* (0001)-oriented Y3Ge5 contact on (111)-oriented germanium, with antimony substituted for germanium at the interface, sheet concentration of 1.2×10¹⁴ atoms/cm²: r2SCAN (remark: an idealized interface; this method failed its lab check) energy change on moving the impurity from bulk germanium to the interface -0.83 eV, impurity segregation energy (interface minus bulk Y3Ge5) 0.04 eV, partitioning energy (bulk Y3Ge5 minus bulk Ge) -0.87 eV
* substitutional Sb on Ge or Si sites at the Si0.5Ge0.5/Ge(001) interface, sheet concentration of 0.78×10¹⁴ atoms/cm²: r2SCAN (remark: the alloy is an ordered stand-in) energy change on moving the impurity from bulk germanium to the interface -0.08 eV, impurity segregation energy (interface minus bulk Si0.5Ge0.5) 0.07 eV
* Mn in place of Al or Ga at the interface of AlAs on GaAs(001), 1.56×10¹⁴ per cm²: r2SCAN impurity segregation energy (interface minus bulk GaAs) 0.03 eV, impurity segregation energy (interface minus bulk AlAs) -0.09 eV, dopant energy in bulk AlAs relative to bulk GaAs 0.12 eV
* W in place of Ti at the interface of C54-TiSi2(010) on Si(001), 1.35×10¹⁴ per cm²: r2SCAN (remark: the contact is strongly strained; an idealized interface; this method failed its lab check) segregation energy from bulk C54-TiSi2 0.09 eV
* Na_i at the Si/Si0.75Ge0.25(001) heterointerface, sheet concentration of 0.83×10¹⁴ atoms/cm²: r2SCAN (remark: the alloy is an ordered stand-in) impurity segregation energy (interface minus bulk Si0.75Ge0.25) 0.00 eV, energy change on moving the impurity from bulk silicon to the interface -0.13 eV
* P_Si at the Mo(110)/4H-SiC(0001) interface, sheet concentration of 1.22×10¹⁴ atoms/cm²: r2SCAN (remark: the reference site may not be converged; a lone dopant may differ; an idealized interface; this method failed its lab check on Si and Ge) segregation energy from bulk 4H-SiC -1.92 eV
* Pt_Mo substitutional defect at the interface between MoSi2(001) and Si(110), sheet concentration of 1.59×10¹⁴ atoms/cm²: r2SCAN (remark: the contact is strongly strained; a lone dopant may differ; an idealized interface; this method failed its lab check) impurity segregation energy (interface minus bulk MoSi2) -1.33 eV
* Cd substituting for Ga or In at the In0.25Ga0.75N/GaN(0001) interface, sheet concentration of 2.85×10¹⁴ atoms/cm²: r2SCAN (remark: a nearly equal site gives another shift) impurity segregation energy (interface minus bulk GaN) -0.22 eV, impurity segregation energy (interface minus bulk In0.25Ga0.75N) 0.06 eV, dopant energy in bulk In0.25Ga0.75N relative to bulk GaN -0.28 eV, shift of the VBO and CBO (In0.25Ga0.75N − GaN) 0.19 eV
* TiN(111)/Si(111) interface with interstitial O, sheet concentration of 1.95×10¹⁴ atoms/cm²: r2SCAN (remark: another sort of site lies lower; the contact is strongly strained; a lone dopant may differ; an idealized interface; this method failed its lab check) energy change on moving the impurity from bulk silicon to the interface -1.02 eV, impurity segregation energy (interface minus bulk TiN) -6.55 eV, partitioning energy (bulk TiN minus bulk Si) 5.53 eV
* interstitial H at the SiO2/Si(001) interface, graded model, sheet concentration of 0.84×10¹⁴ atoms/cm²: r2SCAN (remark: another sort of site lies lower; an idealized interface; this method failed its lab check) energy change on moving the impurity from bulk silicon to the interface -0.19 eV, ΔV_dopant (electron energy, SiO2 − Si) -0.25 eV
* In substituting for Al or Ga at the Al0.25Ga0.75N/GaN(0001) interface, sheet concentration of 2.85×10¹⁴ atoms/cm²: HSE06 impurity segregation energy (interface minus bulk GaN) -0.06 eV, impurity segregation energy (interface minus bulk Al0.25Ga0.75N) 0.02 eV, dopant energy in bulk Al0.25Ga0.75N relative to bulk GaN -0.08 eV, shift of the VBO and CBO (Al0.25Ga0.75N − GaN) -0.11 eV
* substitutional Bi on the As site at the Al0.5Ga0.5As/GaAs(001) interface, sheet concentration of 1.56×10¹⁴ atoms/cm²: r2SCAN impurity segregation energy (interface minus bulk GaAs) 0.00 eV, impurity segregation energy (interface minus bulk Al0.5Ga0.5As) -0.19 eV, dopant energy in bulk Al0.5Ga0.5As relative to bulk GaAs 0.19 eV, shift of the VBO and CBO (Al0.5Ga0.5As − GaAs) 0.00 eV
* substitutional Se on the N site at the Al0.25Ga0.75N/GaN(0001) interface, sheet concentration of 2.85×10¹⁴ atoms/cm²: r2SCAN impurity segregation energy (interface minus bulk GaN) -0.01 eV, impurity segregation energy (interface minus bulk Al0.25Ga0.75N) -0.20 eV, dopant energy in bulk Al0.25Ga0.75N relative to bulk GaN 0.19 eV
* NiGe(212)/Ge(001), F interstitial at the interface, sheet concentration of 1.55×10¹⁴ atoms/cm²: HSE06 (remark: another sort of site lies lower; the contact is strongly strained; an idealized interface; the same calculation in r2SCAN failed its lab check) energy change on moving the impurity from bulk germanium to the interface -1.41 eV, impurity segregation energy (interface minus bulk NiGe) -2.62 eV, partitioning energy (bulk NiGe minus bulk Ge) 1.21 eV
* Sb in place of N at the interface of Pt(311) on GaN(10-10), 2.02×10¹⁴ per cm²: r2SCAN (remark: a nearly equal site gives another shift; a lone dopant may differ; an idealized interface; this method failed its lab check on Si and Ge) impurity segregation energy (interface minus bulk GaN) -6.40 eV, n-SBH shift relative to the undoped interface -0.90 eV
* Si→Bi substitution at the CoSi2(001)/Si(001) interface (0.5 ML Co model), sheet concentration of 0.84×10¹⁴ atoms/cm²: r2SCAN (remark: the contact is strongly strained; the reference site may not be converged; an idealized interface; this method failed its lab check) energy change on moving the impurity from bulk silicon to the interface -0.96 eV, impurity segregation energy (interface minus bulk CoSi2) -2.37 eV
* H as an interstitial at the interface of Y3Si5(0001) on Si(111), 1.3×10¹⁴ per cm²: HSE06 (remark: an idealized interface; the same calculation in r2SCAN failed its lab check) energy change on moving the impurity from bulk silicon to the interface -2.60 eV, impurity segregation energy (interface minus bulk Y3Si5) -0.64 eV, partitioning energy (bulk Y3Si5 minus bulk Si) -1.95 eV, n-SBH shift relative to the undoped interface -0.01 eV
* In substituting for Si at the C49-TiSi2(010)/Si(001) interface, sheet concentration of 0.84×10¹⁴ atoms/cm²: r2SCAN (remark: a nearly equal site gives another shift; the contact is strongly strained; an idealized interface; this method failed its lab check) energy change on moving the impurity from bulk silicon to the interface -1.18 eV, segregation energy from bulk C49-TiSi2 -1.45 eV
* Pd_Ti substitutional defect at the interface between TiSi(111) and Si(001), sheet concentration of 1.12×10¹⁴ atoms/cm²: r2SCAN (remark: another sort of site lies lower; an idealized interface; this method failed its lab check) impurity segregation energy (interface minus bulk TiSi) -0.98 eV, n-SBH shift relative to the undoped interface 0.04 eV
* Ge in place of Si at the interface of CoSi2(111) on Si(111), type B, 0.65×10¹⁴ per cm²: r2SCAN (remark: the contact is strongly strained; an idealized interface; this method failed its lab check) energy change on moving the impurity from bulk silicon to the interface -0.05 eV, impurity segregation energy (interface minus bulk CoSi2) -0.69 eV
* (110)-oriented WSi2 contact on (001)-oriented silicon, with gallium substituted for silicon at the interface, sheet concentration of 0.56×10¹⁴ atoms/cm²: r2SCAN (remark: an idealized interface; this method failed its lab check) energy change on moving the impurity from bulk silicon to the interface -1.07 eV, impurity segregation energy (interface minus bulk WSi2) -0.85 eV, n-SBH shift relative to the undoped interface -0.02 eV
* Sc substituting for Ga or In at the In0.25Ga0.75N/GaN(0001) interface, sheet concentration of 2.85×10¹⁴ atoms/cm²: HSE06 (remark: a nearly equal site gives another shift) impurity segregation energy (interface minus bulk GaN) -0.09 eV, impurity segregation energy (interface minus bulk In0.25Ga0.75N) -0.02 eV, dopant energy in bulk In0.25Ga0.75N relative to bulk GaN -0.07 eV, shift of the VBO and CBO (In0.25Ga0.75N − GaN) 0.13 eV
* scandium substitution for nickel at the NiSi2(001)/Si(001) interface, sheet concentration of 0.84×10¹⁴ atoms/cm²: r2SCAN (remark: another sort of site lies lower; an idealized interface; this method failed its lab check) impurity segregation energy (interface minus bulk NiSi2) -2.39 eV
* N in place of Ge or Si at the interface of Si0.75Ge0.25 on Si(001), 0.84×10¹⁴ per cm²: r2SCAN (remark: another sort of site lies lower; the alloy is an ordered stand-in; a nearly equal site gives another shift) energy change on moving the impurity from bulk silicon to the interface -0.13 eV, impurity segregation energy (interface minus bulk Si0.75Ge0.25) 0.02 eV, shift in band alignment of Si0.75Ge0.25 with respect to silicon 0.01 eV